DFT results

We ran transition-state theory on rev-vdW-DF2//r2SCAN+rVV10 on the reaction [C5H14NSi]* + Hf(NMe2)4 → NMe2* + [C5H14NSi]Hf(NMe2)3* (Hf(NMe2)4 = tetrakis(dimethylamido)hafnium) at a full inhibitor layer of (dimethylamino)trimethylsilane (bound by SiMe3(NMe2) → SiC5H14N* + ½ H2; 1.9 per nm²) on clean Ru(0001) (1.57 nm² supercell, gas pressure 10 Pa) (remark: not checked against measurements; from a constrained structure, not a true saddle; with estimated vibrations) and found that its log10 of the surface reaction rate constant relative to the adsorbed state, k in s⁻¹, T = 250 °C is -11.0.
When the reaction O-[C4H12NSi]* + MoO2Br2 → O-MoOBr2(O[C4H12NSi])* at a full inhibitor layer of bis(dimethylamino)dimethylsilane (bound by SiMe2(NMe2)2 + H* → SiC4H12N* + C2H7N; 2.1 per nm²), less one molecule per cell, on amorphous SiO2 with 4.1 OH per 100 Å² of surface (1.45 nm² supercell, gas pressure 10 Pa) is calculated with transition-state theory on HSE06-D3(BJ)//r2SCAN+rVV10 (remark: not checked against measurements; an unconfirmed saddle; one patch of a glass that a learned potential made; the reference layer relaxed to a lower form; the slab has a lower form; with estimated vibrations), the log10 of the surface reaction rate constant relative to the adsorbed state, k in s⁻¹, T = 400 °C is -0.2.
When the reaction Hf(NMe2)4 → HfC8H24N4* (in which the surface's N-Si bond parts; Hf(NMe2)4 = tetrakis(dimethylamido)hafnium) on a-Si3N4 with an areal density of 4.3 per nm² for NH2 and 4.3 per nm² for NH (1.16 nm² supercell, gas pressure 10 Pa) is calculated with transition-state theory on ωB97M-V//r2SCAN+rVV10 (remark: r2SCAN+rVV10 missed its lab check on sticking probabilities; its edge-sharing tetrahedra may be unusually reactive; one patch of a glass that a learned potential made; the adsorbed molecule has a nearly broken bond; the slab has a lower form; with estimated vibrations), the log10 of the surface reaction rate constant relative to the adsorbed state, k in s⁻¹, T = 250 °C is 0.1.
We ran transition-state theory on optB88-vdW//r2SCAN+rVV10 on the reaction MoOF4 → MoF4* + O* at a full inhibitor layer of aniline (bound by aniline → C6H6N* + ½ H2; 2.6 per nm²) on bare Mo(110) (1.54 nm² cell, gas at 10 Pa) (remark: not checked against measurements; an unconfirmed saddle; each molecule is taken to wait as the bound ion; its electronic state is in doubt; the adsorbed precursor is ionized, so this holds only at about one per cell; with estimated vibrations) and found that its log10 of the surface reaction rate constant relative to the adsorbed state, k in s⁻¹, T = 400 °C is 2.5.
When the reaction Hf(NMe2)4 → Hf(NMe2)3* + NMe2* (Hf(NMe2)4 = tetrakis(dimethylamido)hafnium) at a full inhibitor layer of pyridine (bound by pyridine → C5H4N* + ½ H2; 4.7 per nm²), less one molecule per cell, on clean W(110) (1.48 nm² supercell, gas pressure 10 Pa) is calculated with transition-state theory on rev-vdW-DF2//r2SCAN+rVV10 (remark: not checked against measurements; the inhibitors move aside, over an unknown barrier; with estimated vibrations), the log10 of the surface reaction rate constant relative to the adsorbed state, k in s⁻¹, T = 250 °C is -18.1.
When the reaction O-H* + Mo(MeCp)(CO)2(NO) → O-Mo(CO)2(NO)* + MeCpH (Mo(MeCp)(CO)2(NO) = dicarbonyl(methylcyclopentadienyl)(nitrosyl)molybdenum) at a full inhibitor layer of bis(dimethylamino)dimethylsilane (bound by SiMe2(NMe2)2 + H* → SiC4H12N* + C2H7N; 1.8 per nm²), less one molecule per cell, on amorphous Al2O3 with 7.2 OH per nm² (1.11 nm² cell, gas at 10 Pa) is calculated with transition-state theory on ωB97M-V//r2SCAN+rVV10 (remark: not checked against measurements; one patch of a glass that a learned potential made; the slab has a lower form; with estimated vibrations), the log10 of the surface reaction rate constant relative to the adsorbed state, k in s⁻¹, T = 250 °C is -4.1.
When the reaction Hf(NEtMe)4 → Hf(NEtMe)3* + NEtMe* (Hf(NEtMe)4 = tetrakis(ethylmethylamido)hafnium) at a full inhibitor layer of 3-hexyne (bound by hexyne → C6H9* + ½ H2; 2.7 per nm²) on clean Cu(111) (1.48 nm² supercell, gas pressure 10 Pa) is calculated with transition-state theory on rev-vdW-DF2//r2SCAN+rVV10 (remark: not checked against measurements; an unconfirmed saddle; with estimated vibrations), the log10 of the surface reaction rate constant relative to the adsorbed state, k in s⁻¹, T = 250 °C is -16.0.
We ran transition-state theory on HSE06-D3(BJ)//r2SCAN+rVV10 on the reaction Hthd → thd* + H* (by O-H scission; Hthd = 2,2,6,6-tetramethyl-3,5-heptanedione (enol)) on amorphous HfO2 with 6.7 OH per 100 Å² of surface (2.39 nm² supercell, gas pressure 10 Pa) (remark: r2SCAN+rVV10 missed its lab check on sticking probabilities; a lower path may exist; an unconfirmed saddle; one patch of a glass that a learned potential made; other bonds change too; with estimated vibrations) and found that its log10 of the surface reaction rate constant relative to the adsorbed state, k in s⁻¹, T = 250 °C is 12.7.
When the reaction Ru(EtCp)2 → Ru(EtCp)* + EtCp* (Ru(EtCp)2 = bis(ethylcyclopentadienyl)ruthenium) on clean TiN(100) (1.16 nm² supercell, gas pressure 10 Pa) is calculated with transition-state theory on rev-vdW-DF2//r2SCAN+rVV10 (remark: this method missed its lab check on sticking probabilities; a structure isn't fully relaxed; its electronic state is in doubt; with estimated vibrations), the log10 of the surface reaction rate constant relative to the adsorbed state, k in s⁻¹, T = 250 °C is -6.4.
We ran transition-state theory on rev-vdW-DF2//r2SCAN+rVV10 on the reaction Hf(NMe2)4 → Hf(NMe2)3* + NMe2* (Hf(NMe2)4 = tetrakis(dimethylamido)hafnium) at a full inhibitor layer of pyridine (bound by pyridine → C5H4N* + H*; 3.8 per nm²), less one molecule per cell, on clean TiSi2(001) with the C54 structure (1.57 nm² supercell, gas pressure 10 Pa) (remark: not checked against measurements; an unconfirmed saddle; the inhibitors move aside, over an unknown barrier; the slab has a lower form; with estimated vibrations) and found that its log10 of the surface reaction rate constant relative to the adsorbed state, k in s⁻¹, T = 250 °C is -19.9.